Computed values

Calculations on Cl at the Ru(0001)/N-terminated WC-type TaN(0001) coincidence interface (1 solute per 1.01 nm², 16:13 surface unit cell match, twist angle 13.9°, TaN strain 2.2% and 2.2%) with r2SCAN (remark: not checked against measurements; an idealized interface, with no sites tried inside the TaN; the fracture surfaces are metastable) yield a free-surface segregation energy from a substitutional site in bulk Ru (negative if bound) (solute on the TaN fracture surface) of -7.51 eV.
Calculations on interfacial Ni at coincident Ru(0001)/TiN(001) (1 solute per 1.01 nm², 16:11 surface unit cell match, twist angle 4.3°, TiN strain 3.1% and -0.2%) with r2SCAN (remark: not checked against measurements; an idealized interface, with no sites tried inside the TiN) yield a free-surface segregation energy from a substitutional site in bulk Ru (negative if bound) (solute on the TiN fracture surface) of 1.62 eV.
With r2SCAN, we obtain for Y in hcp Ru at the symmetric tilt grain boundary with boundary plane (10-11) and rotation axis [1-210] (A = 0.66 nm² per solute) (remark: not checked against measurements) a free-surface segregation energy from a substitutional site in bulk Ru (negative if bound) (solute at its most stable site on either fracture surface) of -3.63 eV.